crystal, symmetry, method, result
C20H18O, #2, r2SCAN+rVV10, mean Bader basin volume (C) 10.0 Å³; mean Bader basin volume (H) 6.6 Å³; mean Bader basin volume (O) 16.8 Å³
intermetallic VCoNiRh, #47, r2SCAN, mean Bader basin volume (V) 9.2 Å³; mean Bader basin volume (Co) 11.3 Å³; mean Bader basin volume (Ni) 11.6 Å³; mean Bader basin volume (Rh) 15.6 Å³
intermetallic Pd8ZnAl2, #71, r2SCAN, mean Bader basin volume (Pd) 17.5 Å³; mean Bader basin volume (Zn) 11.2 Å³; mean Bader basin volume (Al) 6.0 Å³
intermetallic AgSn2Bi, #166, r2SCAN+rVV10, mean Bader basin volume (Ag) 20.5 Å³; mean Bader basin volume (Sn) 26.3 Å³; mean Bader basin volume (Bi) 30.6 Å³
calcium tantalum nitride (Ca2TaN3), #36, r2SCAN, mean Bader basin volume (Ca) 13.2 Å³; mean Bader basin volume (Ta) 12.4 Å³; mean Bader basin volume (N) 19.5 Å³
intermetallic ScHf3Co4, #47, r2SCAN, mean Bader basin volume (Sc) 10.6 Å³; mean Bader basin volume (Hf) 14.1 Å³; mean Bader basin volume (Co) 18.4 Å³
intermetallic Na2Ag3Cd, #166, r2SCAN, mean Bader basin volume (Na) 10.3 Å³; mean Bader basin volume (Ag) 27.2 Å³; mean Bader basin volume (Cd) 26.6 Å³
I2PdSe, #2, r2SCAN+rVV10, mean Bader basin volume (Pd) 19.0 Å³; mean Bader basin volume (Se) 23.9 Å³; mean Bader basin volume (I) 38.8 Å³
intermetallic Ca2Pd4AuSn3, #115, r2SCAN, mean Bader basin volume (Ca) 14.7 Å³; mean Bader basin volume (Pd) 22.9 Å³; mean Bader basin volume (Au) 23.9 Å³; mean Bader basin volume (Sn) 23.4 Å³
cesium copper americium bromide (Cs2CuAmBr6), #225, r2SCAN+rVV10, mean Bader basin volume (Cs) 38.7 Å³; mean Bader basin volume (Cu) 12.4 Å³; mean Bader basin volume (Am) 20.9 Å³; mean Bader basin volume (Br) 36.6 Å³
UO2(H2AsO4)2·H2O, #15, r2SCAN+rVV10, mean Bader basin volume (U) 14.4 Å³; mean Bader basin volume (H) 1.5 Å³; mean Bader basin volume (As) 7.6 Å³; mean Bader basin volume (O) 15.4 Å³
Br8ClMo2, #12, r2SCAN+U+rVV10, mean Bader basin volume (Mo) 13.5 Å³; mean Bader basin volume (Br) 36.1 Å³; mean Bader basin volume (Cl) 29.5 Å³
yttrium rhodium phosphide (YRhP), #198, r2SCAN, mean Bader basin volume (Y) 15.6 Å³; mean Bader basin volume (Rh) 22.4 Å³; mean Bader basin volume (P) 19.0 Å³
intermetallic Zr3Fe7Co2, #166, r2SCAN, mean Bader basin volume (Zr) 14.3 Å³; mean Bader basin volume (Fe) 14.1 Å³; mean Bader basin volume (Co) 14.0 Å³
CaSiO3, P21/c, r2SCAN, mean Bader basin volume (Ca) 12.0 Å³; mean Bader basin volume (Si) 2.8 Å³; mean Bader basin volume (O) 15.5 Å³
tin vanadium fluoride (Sn2VF8), #12, r2SCAN+U+rVV10, mean Bader basin volume (Sn) 21.1 Å³; mean Bader basin volume (V) 6.5 Å³; mean Bader basin volume (F) 14.4 Å³
yttrium cobalt phosphide (YCo2P2), #164, r2SCAN, mean Bader basin volume (Y) 14.4 Å³; mean Bader basin volume (Co) 12.3 Å³; mean Bader basin volume (P) 18.5 Å³
orthorhombic FeTe2, -, r2SCAN, mean Bader basin volume (Fe) 12.1 Å³; mean Bader basin volume (Te) 25.7 Å³
sodium lithium plutonium bromide (Na2LiPuBr6), #146, r2SCAN+U, mean Bader basin volume (Na) 9.9 Å³; mean Bader basin volume (Li) 4.2 Å³; mean Bader basin volume (Pu) 21.5 Å³; mean Bader basin volume (Br) 42.0 Å³
RbAg3Se2, C2/m, r2SCAN, mean Bader basin volume (Rb) 28.9 Å³; mean Bader basin volume (Ag) 19.9 Å³; mean Bader basin volume (Se) 31.2 Å³
Ca2LaAu2, P21/m, r2SCAN, mean Bader basin volume (Ca) 16.8 Å³; mean Bader basin volume (La) 30.3 Å³; mean Bader basin volume (Au) 43.0 Å³
lanthanum palladium silicide (La2Pd5Si3), #36, r2SCAN, mean Bader basin volume (La) 21.8 Å³; mean Bader basin volume (Pd) 20.4 Å³; mean Bader basin volume (Si) 15.1 Å³
potassium lead iridium oxide (K3PbIrO6), #167, r2SCAN, mean Bader basin volume (K) 19.1 Å³; mean Bader basin volume (Pb) 19.4 Å³; mean Bader basin volume (Ir) 10.9 Å³; mean Bader basin volume (O) 15.3 Å³
Ba2CaSn6, P-3m1, r2SCAN, mean Bader basin volume (Ba) 30.0 Å³; mean Bader basin volume (Ca) 16.0 Å³; mean Bader basin volume (Sn) 35.7 Å³
Cl2Hg3Se2, #199, r2SCAN+rVV10, mean Bader basin volume (Hg) 23.5 Å³; mean Bader basin volume (Se) 29.6 Å³; mean Bader basin volume (Cl) 28.0 Å³
silver titanium fluoride (Ag6TiF12), #148, r2SCAN, mean Bader basin volume (Ag) 18.3 Å³; mean Bader basin volume (Ti) 6.5 Å³; mean Bader basin volume (F) 13.7 Å³
scandium cobalt carbide (Sc3CoC4), #71, r2SCAN, mean Bader basin volume (Sc) 9.5 Å³; mean Bader basin volume (Co) 12.0 Å³; mean Bader basin volume (C) 12.0 Å³
AsBa2Br, #166, r2SCAN+rVV10, mean Bader basin volume (Ba) 30.3 Å³; mean Bader basin volume (As) 47.2 Å³; mean Bader basin volume (Br) 44.3 Å³
intermetallic Co2RuIr2, #164, r2SCAN, mean Bader basin volume (Co) 11.0 Å³; mean Bader basin volume (Ru) 12.7 Å³; mean Bader basin volume (Ir) 15.0 Å³
Ca8Rh2Au, Cm, r2SCAN, mean Bader basin volume (Ca) 19.7 Å³; mean Bader basin volume (Rh) 59.1 Å³; mean Bader basin volume (Au) 55.0 Å³
silver copper indium selenide (AgCuIn2Se4), #121, r2SCAN+rVV10, mean Bader basin volume (Ag) 23.4 Å³; mean Bader basin volume (Cu) 15.4 Å³; mean Bader basin volume (In) 21.3 Å³; mean Bader basin volume (Se) 31.2 Å³
GeSe3Y4, #139, r2SCAN, mean Bader basin volume (Y) 16.1 Å³; mean Bader basin volume (Ge) 34.9 Å³; mean Bader basin volume (Se) 31.9 Å³